According to ωB97M-V//r2SCAN+rVV10, 2,2,6,6-tetramethyl-3,5-heptanedione (enol) adsorbed on amorphous SiO2 with 4.1 F per nm² (coverage 0.69 per nm², intact) (remark: not checked against measurements; one small patch, and a learned potential made the glass; the surface is metastable, as it has a lower form) has an adsorption energy (negative if bound) of -0.86 eV. According to rev-vdW-DF2//r2SCAN+rVV10, the reaction CH3O3S* + H2O → MeSO3H + OH* at a full inhibitor layer of methanesulfonic acid (bound by MeSO3H → CH3SO3* + ½ H2; 5.4 per nm²) on bare Cu(111) slab (1.48 nm² cell) (remark: r2SCAN+rVV10 missed its lab check on layers' densities and losses; other bonds change too) has a transition-state energy (relative to the separated reactants) of 0.23 eV, a reaction energy (from the separated reactants to the adsorbed products) of -0.21 eV, a reaction energy (from the separated reactants to the separated products) of 0.70 eV and a desorption energy of the gaseous product of 0.91 eV. At the r2SCAN molecular dynamics level, one impact of a neutral 35 eV Ar atom on fluorinated monoclinic HfO2(-111) at a coverage of 18.3 F nm⁻² (incident along the normal, aimed at a point 0.1 Å from the middle of the widest gap between the top atoms, on a line that passes 1.73 Å from F 1.0 Å above the top and 1.85 Å from F 0.3 Å above the top, slab at 0 K, depths below the host's highest atom, negative above it) (remark: one trajectory, not a mean) shows a gain in potential energy (at 32.2 fs) of 10.92 eV, a gain in potential energy (at 40.4 fs) of 9.70 eV, a gain in potential energy (at 49.1 fs) of 9.11 eV, a gain in potential energy (at 58 fs) of 12.42 eV, a gain in potential energy (at 67 fs) of 14.11 eV and a gain in potential energy (at 75.9 fs) of 13.76 eV. According to hybrid DFT (HSE06), Ge on Si's site next to interstitial Si in diamond cubic Si (space group Fd-3m) (charge +1, spin 1/2, about Cs symmetry, nucleus: Si with 4 Si at 2.35 to 2.46 Å and 1 Ge at 2.43 Å, 2.42 Å from the atom with the most spin) (remark: this charge is never the stable one; the isotropic part lacks core polarization) has a principal ²⁹Si hyperfine value (smallest in size) of -40.8 MHz, a principal ²⁹Si hyperfine value (middle in size) of -41.8 MHz and a principal ²⁹Si hyperfine value (largest in size) of -49.0 MHz. According to DFT (r2SCAN), an O atom (bonded to 2 In, 1 Ga and 1 Zn; 2.90 Å from the defect) at an O vacancy (charge 0; the missing O was bonded to 3 In and 1 Ga; nearest metals In at 1.5 Å, In at 2.1 Å, Ga at 2.5 Å, In at 2.8 Å and Ga at 3.5 Å) in am-InGaZnO4 (remark: such values missed their lab check; a learned potential made the glass) has a quadrupole coupling C_Q of ¹⁷O of -3.73 MHz and a field-gradient asymmetry η of 0.35. At the rev-vdW-DF2//r2SCAN+rVV10 level, the reaction Mo(MeCp)(CO)2(NO) → Mo(MeCp)(CO)2* + NO* (Mo(MeCp)(CO)2(NO) = dicarbonyl(methylcyclopentadienyl)(nitrosyl)molybdenum) on bare Ru(0001) (1.01 nm² cell) (remark: r2SCAN+rVV10 missed its lab check on barriers) shows an activation barrier (from the adsorbed state) of 0.65 eV and a transition-state energy (relative to the separated reactants) of -3.63 eV. At the PBEsol ΔSCF on r2SCAN+rVV10 geometries level, a surface Mo atom (bonded to 10 Mo, and to Cl and Ti of the adsorbate; 0.1 Å above the adsorbate-free surface's top heavy atom; one of 3 alike) beside the adsorbed product of the step TiCl3* → TiCl2* + Cl* (earlier: TiCl4 dissociates at its bond to Cl) on bare Mo(110) (coverage 0.89 per nm²) (remark: its lab check passed, but had no case like this; the product may have lower forms) shows a core-level Mo 3d5/2 binding energy (from the Fermi level, calibrated to one measured line) of 227.74 eV and a core-level Mo 3d5/2 binding-energy shift (relative to the substrate's own line) of -0.15 eV. At the DFT-PBEsol level, interstitial Ag diffusion in sapphire (alumina) (path: the lowest for long-range travel, charge +2) (remark: a rival form or path lies close; the supercell may bias an open shell's anisotropy; not checked against measurements) shows a lowest principal value of the saddle's elastic dipole less the ground state's orientation average (positive if it expands the crystal) of -0.6 eV, a middle principal value of the saddle's elastic dipole less the ground state's orientation average (positive if it expands the crystal) of 4.1 eV and a highest principal value of the saddle's elastic dipole less the ground state's orientation average (positive if it expands the crystal) of 18.1 eV.